Calculated properties

hexafluoroacetylacetone (enol) adsorbed on bare Mo(110), molecular adsorption, coverage 0.89 nm⁻² / vdW-DF2 / shortest C(adsorbate)-Mo(surface) bond length 2.24 Å
hexafluoroacetylacetone (enol) adsorbed on bare β-Mo2N(001), molecular adsorption, coverage 0.69 nm⁻² / r2SCAN+rVV10 (remark: the surface is metastable, as it has a lower form) / shortest C(adsorbate)-Mo(surface) bond length 2.24 Å / shortest O(adsorbate)-Mo(surface) bond length 2.08 Å / maximum adsorption-induced C–O bond length change 0.162 Å / largest Δr(C–C) upon adsorption 0.119 Å / maximum adsorption-induced C–F bond length change 0.054 Å